{"formula": "KNaCa3Sn2", "sg": "R3m, No. 160", "xc": "HSE06", "calculated E_g^dir [eV]": 1.06}
{"formula": "silver bismuth ditelluride", "sg": "R-3m, No. 166", "xc": "HSE06", "calculated E_g^dir [eV]": 1.42, "density [g/cc]": 8.06, "E_compound − E_competing phases [meV atom⁻¹]": 21, "measured": "AgBiTe2 (phase not stated): density 8.14 g/cm³ (X-ray density); AgBiTe2 (rocksalt (B1), Fm-3m): band gap 0.3 eV"}
{"formula": "ordered Cs0.5Rb0.5BiO2", "sg": "C2, No. 5", "xc": "HSE06", "calculated E_g^dir [eV]": 3.26}
{"formula": "Cs2Au4SbP", "sg": "I-4m2", "xc": "HSE06", "calculated E_g^dir [eV]": 2.09, "density [g/cc]": 6.01}